{"compound": "HBr on GaN(0001) with one in four top Ga atoms left bare and the other three H-capped", "system": "coverage 0.95 per nm², reacted: split into Br (on Ga) and H2 (with H from the surface, unbound), 1 Br-H bond opened", "method": "ωB97M-V//r²SCAN+rVV10", "remark": "not checked against measurements; the slab has an unscreened polarization field; other products may be lower", "reactive adsorption energy from the gas (negative if exothermic) [eV]": -1.57}
{"compound": "SiH2(NEt2)2 adsorbed on bare β-Ga2O3(010)", "system": "coverage 0.49 per nm², reacted: split into SiC8H21N2 (on Ga and O) and H (on Ga), 1 Si-H bond opened", "method": "r²SCAN+rVV10", "remark": "not checked against measurements; the surface is metastable, as it has a lower form; other products may be lower", "reactive adsorption energy from the gas (negative if exothermic) [eV]": -3.89}